Calculated properties

Task: estimate the PBE+D3(BJ) result for rhombohedral aluminum carbide(11-20) (8.3 Å thin film).
Answer: conduction band minimum below the vacuum level 3.78 eV

Q: What does revPBE give for zincblende boron phosphide(110) (9.6 Å thin film)?
A: The conduction band minimum below the vacuum level is 4.89 eV.

Task: estimate the PBE+D3(BJ) result for a (11-20)-oriented film of ordered Mg0.5Zn0.5O (thickness ≈ 8 Å, indexed as {110} in the underlying cubic cell, Sn substituted for the outermost Zn).
Answer: conduction band minimum below the vacuum level 2.56 eV

Q: What does DFT (PBE) give for As2In4NP(010) (No. 8) (6.2 Å thin film)?
A: The conduction band minimum below the vacuum level is 4.39 eV.